Relaxed structures from a DFT study of As on Ga's site at the As core of the Lomer edge dislocation in GaAs (F-43m)

They can include metastable forms and reference structures, such as a clean host or a free molecule. Learned potentials proposed many of the starting structures, and made any amorphous part.

The defect in the dipole's cell (As281Ga279, charge -1, net moment 1 μB), relaxed in r2SCAN:
560
Lattice="19.9079 -20.1493 -2.0116 19.9108 20.1493 1.9971 0 0 16.0337" pbc="T T T"
Ga 19.966 -17.994 -0.007
As 22.058 -16.56 -0.008
As 18.102 -16.487 -0.007
Ga 24.431 -12.289 -0.01
Ga 20.447 -12.243 -0.007
Ga 16.546 -12.144 -0.005
Ga 12.632 -11.985 -0.004
As 26.506 -10.896 -0.014
As 18.532 -10.755 -0.006
As 22.457 -10.809 -0.008
As 10.616 -10.679 -0.003
As 14.638 -10.681 -0.005
Ga 8.634 -6.679 -0.003
Ga 12.598 -6.678 -0.005
Ga 16.496 -6.567 -0.006
Ga 20.365 -6.478 -0.008
Ga 24.379 -6.464 -0.007
Ga 28.42 -6.434 -0.014
Ga 32.631 -6.437 -0.017
As 10.616 -5.365 -0.003
As 6.73 -5.227 -0.003
As 14.502 -5.227 -0.004
As 18.35 -5.039 -0.005
As 22.309 -5.028 -0.004
As 26.342 -4.965 0.013
As 30.528 -5.029 -0.019
As 34.708 -4.967 0.01
Ga 9.401 -1.241 -0.004
Ga 11.832 -1.242 -0.004
Ga 5.565 -0.822 -0.002
Ga 15.668 -0.822 -0.006
Ga 1.563 -0.737 -0.002
Ga 19.67 -0.737 -0.008
Ga 23.692 -0.685 -0.008
Ga 37.361 -0.684 -0.015
Ga 27.683 -0.579 0.023
Ga 33.37 -0.573 0.014
As 19.585 -19.393 2
Ga 18.307 -15.08 2.001
Ga 22.264 -15.14 1.998
As 20.341 -13.663 1.999
As 24.35 -13.739 1.996
As 16.477 -13.52 1.999
Ga 18.53 -9.362 1.999
Ga 22.456 -9.365 1.997
Ga 26.487 -9.415 1.995
Ga 10.616 -9.336 2.001
Ga 14.626 -9.337 2
As 8.608 -8.02 2.002
As 12.624 -8.019 2
As 16.577 -7.936 2
As 20.468 -7.901 1.998
As 24.462 -7.931 1.996
As 28.494 -7.916 1.995
Ga 10.616 -4.032 2.001
Ga 6.853 -3.867 2.002
Ga 14.38 -3.867 2
Ga 18.136 -3.625 1.998
Ga 22.073 -3.592 1.997
As 30.572 -3.595 1.994
Ga 26.125 -3.451 1.995
Ga 34.93 -3.457 1.992
As 8.796 -2.514 2.001
As 12.437 -2.515 2.001
As 5.139 -2.213 2.003
As 16.094 -2.212 1.999
As 20.008 -2.141 1.998
As 23.966 -2.105 1.997
As 37.086 -2.104 1.991
As 28.011 -1.93 1.995
As 33.055 -1.921 1.992
Ga 8.19 1.91 2.002
Ga 13.044 1.91 2
Ga 4.066 2.101 2.004
Ga 17.169 2.101 1.998
Ga 21.176 2.154 1.997
Ga 25.093 2.236 1.997
Ga 35.962 2.238 1.991
Ga 28.8 2.665 1.994
Ga 32.255 2.666 1.993
As 10.617 3.107 2.001
As 6.249 3.469 2.002
As 14.985 3.468 1.999
As 19.085 3.588 1.998
As 23.041 3.661 1.997
As 26.774 3.925 1.995
As 34.28 3.927 1.993
As 30.527 4.272 1.994
Ga 8.599 7.713 2.001
Ga 12.636 7.713 1.999
Ga 16.713 7.859 1.998
Ga 20.697 7.905 1.997
Ga 24.597 8.004 1.996
Ga 28.512 8.164 1.995
As 10.617 9.232 1.999
As 14.637 9.253 1.996
As 18.686 9.339 1.998
As 22.611 9.394 1.996
As 26.505 9.467 1.995
Ga 24.648 13.582 1.995
Ga 16.765 13.684 2.001
Ga 20.778 13.671 1.997
As 18.834 15.122 2.001
As 22.793 15.11 1.998
Ga 19.963 -17.997 4.006
As 22.055 -16.562 4.003
As 18.102 -16.485 4.013
Ga 24.43 -12.289 4.003
Ga 20.446 -12.244 4.004
Ga 16.545 -12.145 4.004
Ga 12.631 -11.984 4.004
As 26.506 -10.896 4.004
As 18.531 -10.756 4.004
As 22.457 -10.81 4.002
As 10.616 -10.677 4.005
As 14.638 -10.681 4.004
Ga 8.635 -6.679 4.006
Ga 12.597 -6.678 4.005
Ga 16.496 -6.567 4.004
Ga 20.365 -6.477 4.003
Ga 24.379 -6.464 3.998
Ga 28.419 -6.434 4.003
Ga 32.631 -6.437 4.005
As 10.616 -5.364 4.005
As 6.73 -5.227 4.006
As 14.502 -5.227 4.005
As 18.35 -5.038 4.001
As 22.309 -5.028 3.998
As 26.342 -4.965 3.977
As 30.528 -5.029 4.008
As 34.708 -4.966 3.975
Ga 9.401 -1.241 4.006
Ga 11.833 -1.241 4.006
Ga 5.565 -0.822 4.009
Ga 15.667 -0.821 4.004
Ga 1.563 -0.736 4.011
Ga 19.67 -0.737 4.004
Ga 23.691 -0.685 4.002
Ga 37.362 -0.684 3.997
Ga 27.683 -0.578 3.967
Ga 33.369 -0.574 3.971
As 7.758 0.53 4.007
As 13.475 0.531 4.005
As 3.695 0.699 4.01
As 17.538 0.699 4.003
As 21.557 0.756 4.004
As 25.544 0.875 4.021
As 35.511 0.877 4.016
As 29.274 1.315 3.993
As 31.778 1.317 3.992
Ga 10.617 4.632 4.006
Ga 6.406 4.909 4.008
Ga 14.829 4.909 4.005
Ga 18.879 5.009 4.004
Ga 22.837 5.067 4.005
Ga 26.68 5.297 3.999
Ga 34.374 5.299 3.997
Ga 30.527 5.569 3.997
As 8.583 6.211 4.007
As 12.651 6.21 4.005
As 16.793 6.409 4.004
As 20.803 6.486 4.003
As 24.666 6.628 4
As 28.517 6.831 4
As 32.537 6.832 3.998
Ga 10.618 10.729 4.006
Ga 14.657 10.734 4.005
Ga 18.688 10.783 4.004
Ga 22.614 10.787 4.001
Ga 26.517 10.812 4
As 12.649 12.234 4.005
As 16.682 12.217 4.004
As 20.675 12.248 4.002
As 24.566 12.214 4
Ga 23.008 16.524 4.001
Ga 19.071 16.558 4.003
As 21.136 18.009 4.002
Ga 30.525 -3.352 5.935
As 19.555 -19.403 6.005
Ga 18.305 -15.082 6.016
Ga 22.261 -15.141 6.008
As 20.339 -13.663 6.011
As 24.348 -13.74 6.007
As 16.476 -13.521 6.009
Ga 18.53 -9.362 6.008
Ga 22.458 -9.363 6.005
Ga 26.491 -9.411 6.014
Ga 10.616 -9.335 6.009
Ga 14.626 -9.336 6.008
As 8.608 -8.019 6.011
As 12.624 -8.019 6.009
As 16.577 -7.935 6.008
As 20.469 -7.901 6.007
As 24.464 -7.929 6.003
As 28.496 -7.905 6.016
Ga 10.616 -4.032 6.009
Ga 6.846 -3.866 6.01
Ga 14.387 -3.866 6.009
Ga 18.159 -3.625 6.006
Ga 22.13 -3.594 6.001
Ga 26.226 -3.524 5.991
Ga 34.828 -3.524 5.989
As 8.792 -2.514 6.01
As 12.44 -2.515 6.01
As 5.124 -2.215 6.011
As 16.108 -2.214 6.007
As 20.045 -2.146 6.005
As 24.055 -2.115 5.998
As 36.997 -2.114 5.993
As 28.203 -2.005 5.961
As 32.849 -2.006 5.96
Ga 8.188 1.909 6.013
Ga 13.046 1.91 6.01
Ga 4.063 2.1 6.015
Ga 17.172 2.1 6.009
Ga 21.18 2.152 6.01
Ga 25.089 2.235 6.022
Ga 35.966 2.237 6.016
Ga 28.794 2.669 5.983
Ga 32.26 2.669 5.982
As 10.617 3.106 6.011
As 6.247 3.468 6.013
As 14.987 3.467 6.01
As 19.088 3.587 6.009
As 23.041 3.662 6.016
As 26.77 3.927 6.005
As 34.284 3.928 6.003
As 30.527 4.27 6.001
Ga 8.599 7.713 6.012
Ga 12.636 7.713 6.011
Ga 16.713 7.859 6.011
Ga 20.699 7.904 6.009
Ga 24.598 8.004 6.005
Ga 28.512 8.165 6.003
As 10.618 9.232 6.013
As 14.637 9.253 6.014
As 18.687 9.338 6.009
As 22.612 9.394 6.006
As 26.505 9.467 6.005
Ga 24.647 13.582 6.005
Ga 16.764 13.685 6.006
Ga 20.778 13.672 6.008
As 18.834 15.122 6.003
As 22.793 15.11 6.005
Ga 19.948 -18.004 8.01
As 22.044 -16.568 8.009
As 18.075 -16.509 8.01
Ga 24.431 -12.288 8.013
Ga 20.449 -12.239 8.011
Ga 16.543 -12.143 8.012
Ga 12.63 -11.982 8.013
As 26.507 -10.894 8.016
As 18.531 -10.755 8.012
As 22.46 -10.806 8.01
As 10.616 -10.675 8.014
As 14.637 -10.68 8.013
Ga 8.634 -6.678 8.015
Ga 12.598 -6.677 8.013
Ga 16.499 -6.565 8.012
Ga 20.371 -6.475 8.01
Ga 24.383 -6.467 8.006
Ga 28.47 -6.378 8
Ga 32.582 -6.379 8
As 10.616 -5.364 8.014
As 6.728 -5.226 8.015
As 14.504 -5.226 8.013
As 18.356 -5.038 8.01
As 22.32 -5.026 8.008
As 26.359 -4.973 8.003
As 34.693 -4.974 8.001
As 30.526 -4.848 7.974
Ga 9.399 -1.24 8.014
Ga 11.834 -1.24 8.014
Ga 5.554 -0.824 8.016
Ga 15.678 -0.823 8.011
Ga 1.54 -0.742 8.016
Ga 19.693 -0.742 8.01
Ga 23.734 -0.699 8.005
Ga 37.319 -0.699 8
Ga 27.828 -0.632 7.992
Ga 33.225 -0.632 7.99
As 7.751 0.527 8.015
As 13.481 0.528 8.012
As 3.679 0.694 8.017
As 17.553 0.694 8.01
As 21.586 0.746 8.009
As 25.621 0.822 8.005
As 35.433 0.823 7.999
As 29.283 1.341 8.001
As 31.771 1.342 7.999
Ga 10.617 4.631 8.016
Ga 6.405 4.909 8.018
Ga 14.83 4.908 8.014
Ga 18.882 5.008 8.014
Ga 22.839 5.065 8.02
Ga 26.684 5.3 8.006
Ga 34.37 5.301 8.004
Ga 30.527 5.568 8.005
As 8.583 6.21 8.017
As 12.652 6.21 8.016
As 16.795 6.409 8.016
As 20.805 6.485 8.015
As 24.667 6.628 8.01
As 28.519 6.833 8.009
As 32.535 6.834 8.007
Ga 10.618 10.737 8.017
Ga 14.654 10.737 8.024
Ga 18.686 10.786 8.012
Ga 22.614 10.787 8.01
Ga 26.517 10.813 8.009
As 12.649 12.241 8.028
As 16.68 12.22 8.011
As 20.675 12.247 8.011
As 24.566 12.214 8.009
Ga 22.984 16.523 8.009
Ga 19.014 16.555 8.007
As 21.099 18.003 8.008
As 19.555 -19.403 10.015
Ga 18.304 -15.083 10.005
Ga 22.259 -15.143 10.011
As 20.338 -13.664 10.01
As 24.346 -13.744 10.011
As 16.475 -13.521 10.015
Ga 18.532 -9.361 10.015
Ga 22.46 -9.362 10.013
Ga 26.503 -9.391 10.012
Ga 30.526 -9.399 10.011
Ga 10.616 -9.335 10.019
Ga 14.627 -9.335 10.017
As 8.607 -8.019 10.019
As 12.624 -8.018 10.017
As 16.579 -7.934 10.016
As 20.472 -7.899 10.014
As 24.467 -7.925 10.013
As 28.515 -7.871 10.011
Ga 10.616 -4.032 10.018
Ga 6.845 -3.865 10.019
Ga 14.388 -3.865 10.017
Ga 18.163 -3.625 10.015
Ga 22.136 -3.596 10.014
Ga 26.228 -3.522 10.012
Ga 34.825 -3.522 10.01
Ga 30.527 -3.371 10.011
As 8.792 -2.514 10.018
As 12.441 -2.515 10.018
As 5.121 -2.216 10.02
As 16.112 -2.215 10.016
As 20.051 -2.148 10.015
As 24.063 -2.117 10.013
As 36.989 -2.117 10.008
As 28.226 -2.024 10.012
As 32.827 -2.023 10.01
Ga 8.184 1.908 10.02
Ga 13.05 1.907 10.017
Ga 4.054 2.097 10.021
Ga 17.18 2.097 10.015
Ga 21.195 2.144 10.014
Ga 25.131 2.2 10.014
Ga 35.923 2.201 10.007
Ga 28.794 2.67 10.011
Ga 32.26 2.671 10.01
As 10.617 3.103 10.018
As 6.241 3.464 10.02
As 14.992 3.464 10.017
As 19.099 3.581 10.015
As 23.068 3.639 10.014
As 26.773 3.928 10.012
As 34.281 3.929 10.009
As 30.527 4.27 10.011
Ga 8.601 7.715 10.021
Ga 12.634 7.715 10.02
Ga 16.713 7.86 10.021
Ga 20.695 7.909 10.015
Ga 24.6 8.005 10.013
Ga 28.513 8.167 10.012
As 10.617 9.238 10.022
As 14.636 9.254 10.026
As 18.684 9.342 10.016
As 22.612 9.394 10.014
As 26.506 9.468 10.013
Ga 24.644 13.584 10.013
Ga 16.762 13.682 10.014
Ga 20.773 13.674 10.014
As 18.824 15.123 10.013
As 22.787 15.111 10.014
Ga 19.962 -17.997 12.014
As 22.054 -16.563 12.015
As 18.102 -16.486 12.008
Ga 24.43 -12.289 12.011
Ga 20.446 -12.244 12.016
Ga 16.545 -12.145 12.019
Ga 12.631 -11.984 12.021
As 26.507 -10.895 12.008
As 18.532 -10.756 12.018
As 22.457 -10.809 12.016
As 10.616 -10.678 12.022
As 14.638 -10.682 12.019
Ga 8.634 -6.678 12.023
Ga 12.598 -6.677 12.022
Ga 16.499 -6.566 12.02
Ga 20.371 -6.475 12.019
Ga 24.383 -6.467 12.019
Ga 28.47 -6.378 12.022
Ga 32.582 -6.379 12.021
As 10.616 -5.364 12.022
As 6.728 -5.227 12.023
As 14.504 -5.227 12.021
As 18.356 -5.038 12.019
As 22.32 -5.026 12.02
As 26.359 -4.974 12.021
As 34.693 -4.974 12.018
As 30.526 -4.848 12.048
Ga 9.399 -1.24 12.022
Ga 11.833 -1.24 12.022
Ga 5.554 -0.824 12.024
Ga 15.678 -0.824 12.02
Ga 1.54 -0.742 12.026
Ga 19.693 -0.742 12.02
Ga 23.734 -0.7 12.021
Ga 37.319 -0.699 12.016
Ga 27.828 -0.633 12.032
Ga 33.225 -0.631 12.029
As 7.751 0.527 12.024
As 13.481 0.527 12.021
As 3.679 0.694 12.026
As 17.553 0.694 12.019
As 21.586 0.746 12.019
As 25.621 0.822 12.022
As 35.432 0.824 12.016
As 29.283 1.34 12.022
As 31.772 1.342 12.021
Ga 10.617 4.63 12.021
Ga 6.405 4.908 12.023
Ga 14.83 4.907 12.019
Ga 18.884 5.005 12.017
Ga 22.839 5.065 12.009
Ga 26.684 5.299 12.018
Ga 34.37 5.301 12.015
Ga 30.527 5.567 12.017
As 8.583 6.208 12.022
As 12.651 6.208 12.021
As 16.798 6.404 12.019
As 20.805 6.485 12.014
As 24.668 6.627 12.016
As 28.519 6.833 12.015
As 32.534 6.833 12.013
Ga 14.641 10.757 12.021
Ga 18.684 10.786 12.02
Ga 22.612 10.788 12.017
Ga 26.516 10.813 12.017
As 16.677 12.223 12.021
As 20.671 12.249 12.019
As 24.565 12.215 12.017
As 12.629 12.278 12.022
Ga 22.98 16.524 12.018
Ga 19.008 16.554 12.019
As 21.093 18.001 12.018
As 19.585 -19.393 14.02
Ga 18.307 -15.08 14.02
Ga 22.264 -15.14 14.02
As 20.341 -13.663 14.021
As 24.35 -13.739 14.018
As 16.477 -13.52 14.024
Ga 18.53 -9.363 14.023
Ga 22.457 -9.364 14.021
Ga 26.491 -9.412 14.01
Ga 10.616 -9.337 14.026
Ga 14.626 -9.337 14.024
As 8.608 -8.021 14.027
As 12.624 -8.02 14.025
As 16.577 -7.936 14.024
As 20.469 -7.902 14.022
As 24.464 -7.93 14.022
As 28.496 -7.906 14.007
Ga 10.616 -4.032 14.027
Ga 6.846 -3.866 14.027
Ga 14.387 -3.866 14.026
Ga 18.159 -3.626 14.024
Ga 22.13 -3.594 14.026
Ga 26.226 -3.524 14.033
Ga 34.828 -3.524 14.03
As 8.792 -2.514 14.026
As 12.44 -2.515 14.026
As 5.124 -2.215 14.029
As 16.109 -2.214 14.025
As 20.045 -2.147 14.025
As 24.056 -2.115 14.029
As 36.997 -2.115 14.023
Ga 8.188 1.908 14.027
Ga 13.046 1.909 14.024
Ga 4.063 2.099 14.027
Ga 17.172 2.099 14.021
Ga 21.181 2.151 14.019
Ga 25.089 2.235 14.006
Ga 35.966 2.237 13.999
Ga 28.795 2.668 14.04
Ga 32.26 2.67 14.039
As 10.617 3.105 14.025
As 6.247 3.466 14.027
As 14.987 3.466 14.024
As 19.089 3.585 14.022
As 23.041 3.662 14.012
As 26.77 3.926 14.019
As 34.284 3.928 14.016
As 30.527 4.27 14.021
Ga 8.601 7.715 14.024
Ga 12.634 7.715 14.023
Ga 16.714 7.859 14.019
Ga 20.698 7.904 14.02
Ga 24.598 8.003 14.02
Ga 28.512 8.165 14.02
As 10.617 9.237 14.022
As 14.637 9.254 14.017
As 18.686 9.339 14.022
As 22.612 9.393 14.02
As 26.505 9.467 14.02
Ga 24.644 13.583 14.021
Ga 16.762 13.682 14.027
Ga 20.773 13.673 14.024
As 18.824 15.123 14.025
As 22.787 15.111 14.023
Ga 30.526 -3.352 14.087
As 28.203 -2.005 14.063
As 32.849 -2.006 14.059
As 7.758 0.53 16.032
As 13.475 0.53 16.029
As 3.695 0.699 16.033
As 17.538 0.699 16.026
As 21.558 0.755 16.025
As 25.544 0.875 16.006
As 35.511 0.878 16
As 29.275 1.314 16.03
As 31.778 1.317 16.029
Ga 10.617 4.632 16.029
Ga 6.406 4.909 16.031
Ga 14.828 4.909 16.027
Ga 18.879 5.009 16.026
Ga 22.837 5.067 16.023
Ga 26.68 5.297 16.025
Ga 34.374 5.298 16.022
Ga 30.527 5.569 16.024
As 8.584 6.211 16.029
As 12.651 6.21 16.028
As 16.793 6.409 16.026
As 20.803 6.485 16.025
As 24.666 6.628 16.025
As 28.517 6.831 16.024
As 32.537 6.832 16.022
Ga 10.618 10.736 16.028
Ga 14.654 10.736 16.019
Ga 18.687 10.784 16.027
Ga 22.614 10.786 16.025
Ga 26.517 10.811 16.024
As 12.649 12.241 16.016
As 16.68 12.218 16.03
As 20.674 12.247 16.026
As 24.566 12.213 16.024
Ga 22.984 16.523 16.027
Ga 19.014 16.555 16.032
As 21.099 18.003 16.029
